DFT results

According to SCAN, 51R-SiC (R3m, #160) has a computed Eg of 2.35 eV. In the lab, SiC (4H, P63mc) shows a band gap of 3.25 eV (300 K).